First-principles data

At the r²SCAN+rVV10 level, In2Te2S3 in C2/m shows a harmonic average of the effective mass of holes over crystal directions of 0.246 m₀.
At the DFT (r2SCAN) level, Al3GaO4 in C2 (biaxially strained by -2% in the (001) plane) shows a harmonic average of the effective mass of holes over crystal directions of 1.058 m₀, a median photon energy hν for optical transitions of 7.587 eV, an E(ε) − E(0) of 11.16 meV per atom and an average in-plane stress (tensile positive) of -6.931 GPa.
According to rVV10, C6Al2Cl10N2Se4 in P-1 (remark: doubtful) has a harmonic average of the effective mass of holes over crystal directions of 3.501 m₀.
According to DFT (r2SCAN), GaS in R-3m (+1.2% [11-20] uniaxial strain) has a harmonic average of the effective mass of holes over crystal directions of 0.495 m₀.
According to r²SCAN+D3(BJ), C10H7Bi3 in P-1 (lattice fixed to that of C10H7Sb3) (remark: doubtful) has a harmonic average of the effective mass of holes over crystal directions of 0.651 m₀.
According to HLE17, Sr2NbIrO6 in Fm-3m (remark: doubtful) has a harmonic average of the effective mass of holes over crystal directions of 1.866 m₀.
At the vdW-DF-C09 level, Cd4Mg3ZnS2Te6 in Cm (shear strain of +4.5% between the [010] and [100] directions) shows a harmonic average of the effective mass of holes over crystal directions of 0.308 m₀.
According to TASK, Pb5MgSeTe5 in P3m1 has a harmonic average of the effective mass of holes over crystal directions of 0.157 m₀.
According to LAK, AgC2N3 in Cmcm (+2% uniaxial strain along [001]) (remark: doubtful) has a harmonic average of the effective mass of holes over crystal directions of 1.234 m₀.
At the rSCAN level, LiHg2InSe2S2 in P-4 (+1% biaxial strain in the (001) plane) shows a harmonic average of the effective mass of holes over crystal directions of 0.340 m₀.
At the mBJ level, C2H8Cl2N4Se2Zn in P-1 (remark: doubtful) shows a harmonic average of the effective mass of holes over crystal directions of 5.411 m₀.
According to GLLB-SC, PbBrCl in Cmmm has a harmonic average of the effective mass of holes over crystal directions of 1.080 m₀.
According to DFT-PBEsol, In4Ga2P3As3 in P-4m2 (remark: doubtful: the gap is so narrow that the bands may be inverted) has a harmonic average of the effective mass of holes over crystal directions of 0.052 m₀.
At the DFT (r2SCAN) level, NaMnPO5 in P-1 (shear strain of +3% between the [001] and [010] directions) (remark: doubtful) shows a harmonic average of the effective mass of holes over crystal directions of 1.943 m₀.
According to DFT-PBEsol, Pb2Hg3SSe4 in R3m has a harmonic average of the effective mass of holes over crystal directions of 0.604 m₀.
At the PBEsol+D3(BJ) level, Ag6SbPS6 in R3 (remark: doubtful: the gap is so narrow that the bands may be inverted) shows a harmonic average of the effective mass of holes over crystal directions of 0.379 m₀.